Calculated properties

trigonal Zn₂Al₇(101̄0) slab (space group P3̄1m), film 12.7 angstroms in thickness by HSE06 => computed electronic band gap 0.0 eV
trigonal Pb₂CdSTe₂(112̄0) slab (space group P3̄m1), film 4.3 angstroms in thickness by HSEsol => computed electronic band gap 1.8 eV
tetragonal RbCl₂F (space group P4/mmm) by HSE12 => computed electronic band gap 4.8 eV
Rb₂NiSb₂, film with its surfaces parallel to the (100) planes, roughly 7 angstroms thick, using the ordered phase's crystallographic axes, outermost antimony atoms replaced by arsenic by HSE06 => computed electronic band gap 1.4 eV